Simulation summary

We ran rev-vdW-DF2 on RhCl(CO)2 adsorbed on Si-terminated MnP-type RhSi(011) (axes b < a < c) precovered with 3.8 N(CH3)2 per nm² (cell cross-section 1.58 nm^2) and found that its net QTAIM charge on the adsorbate is -1.44 e, its work function change upon adsorption, ΔΦ is 0.39 eV and its highest harmonic vibrational frequency of the adsorbate is 1786 1/cm.
When a Ga vacancy near the SiO2/Al0.25Ga0.75N interface, polar faces (interface 2: N-polar Al0.25Ga0.75N(000-1) against SiO2, site 1.2 Å into Al0.25Ga0.75N with 4 N neighbours) is calculated with hybrid DFT (HSE06) (remark: one site in one model; the defect moves or rebonds away from this site; includes a wider rearrangement of the stack; not converged with the cell's size; this method missed its lab check), the E(+4/+3) − EV, with EV of Al0.25Ga0.75N is 0.25 eV, the distance below the Al0.25Ga0.75N CBM of the Fermi level at which charge states +4 and +3 have equal formation energy is 3.47 eV, the thermodynamic charge-state transition energy (+4/+3) measured from the valence band top of amorphous SiO2 is 1.13 eV, the CTL (+4/+3) depth below the a-SiO2 CBM is 6.34 eV, the E(+3/+2) − EV, with EV of Al0.25Ga0.75N is 1.03 eV and the distance below the Al0.25Ga0.75N CBM of the Fermi level at which charge states +3 and +2 have equal formation energy is 2.69 eV.
We ran hybrid DFT (HSE06) on an O vacancy in amorphous In2O3 (in cells of 150 atoms) (no. of sampled sites that can trap electrons: 16, Fermi level position: CBM) (remark: a learned potential made the glass; not checked against measurements) and found that its fraction of sites where charge state +2 has the lowest formation energy is 100 %.
When an isolated Tc⁰–Re⁰ atom pair (ΔE = E_pair − ΣE_atom, lowest electronic state identified) is calculated with scalar-relativistic Hartree-Fock (remark: not checked against measurements; lacks spin-orbit coupling, which matters here), the E_int at R = 1.1 Å is 138.4 eV, the E_int at R = 1.2 Å is 84.79 eV, the E_int at R = 1.3 Å is 51.91 eV, the E_int at R = 1.4 Å is 32.11 eV, the E_int at R = 1.5 Å is 20.24 eV and the E_int at R = 1.6 Å is 13.48 eV.